First-principles data

r²SCAN+D3(BJ)-ATM gives Rb2Sb2Sn in Ibam a calculated widest gap near the Fermi level of 0.826 eV and a calculated gap between filled and empty levels of 0.826 eV. PBEsol+DMFT gives the point defect Cu_Fe (next to 8 Fe) in Fe3Ge in Fm-3m (4.17% Cu-doped) a largest lasting moment of a d shell in the paramagnet of 2.351 μB and a largest instantaneous moment of a d shell of 2.606 μB. PBEsol predicts that a (100) slab of BaCuSF (barium copper sulfur fluoride) in P4/nmm (film thickness 16.1 Å) has a surface energy of 0.49 J/m². vdW-DF2 gives Fe2CoNiGe8 in Immm (remark: doubtful: it includes the strain energy of another functional's geometry) an energy of formation of 0.14 eV per atom. PBEsol predicts that a (010) slab of Au4Bi3Sn2 in C2/m (film thickness 4.2 Å) has a surface energy of 0.47 J/m². r²SCAN+SOC gives the point defect V_B^× in BPd6Y2 in Fm-3m (pure-element reservoirs, 36-atom supercell) a defect formation energy of -0.55 eV. r²SCAN gives a neutral Si-on-S antisite in V2SiN2S2 in P-6m2 (28-atom cell) a mean outward shift of the defect site's first shell of neighbours of -0.006 Å and a largest shift of a host atom of 0.145 Å. PET-OMat-S (machine-learned potential) gives the point defect Cr_Sn in NiAs-type PtSn in P6_3/mmc (1 of 16 replaced) a substitution energy of 1.95 eV.